- trigonal As2 Mg2 Zn1 in P3m1: r2SCAN meta-GGA volume per atom 19.9 A^3/atom